Calculated properties

According to r2SCAN, α-AuTi has an elastic stiffness constant C$_{13}$ of 129.1 GPa, an elastic stiffness constant C$_{33}$ of 213.8 GPa, an elastic stiffness constant C$_{44}$ of 91.99 GPa, a Voigt-Reuss-Hill Poisson ratio ν$_{VRH}$ of 0.312, a longitudinal wave speed c$_{L}$ in a polycrystal of 4.508 km/s and a polycrystalline transverse sound velocity of 2.356 km/s.